Within rev-vdW-DF2, solid Ni(C7H14NS2)2 (C7H14NS2 has SMILES CCCCN(CC)C(=S)[S-]) (molecular solid crystallizing in P21/c, primitive cell containing 2 formula units) is found to have a mean Ni-S bond length of 2.203 Å, a shortest intermolecular S-H contact of 2.67 Å, a shortest intermolecular H-H contact of 2.22 Å, a shortest intermolecular S-C contact of 3.48 Å and a shortest intermolecular Ni-C contact of 4.18 Å.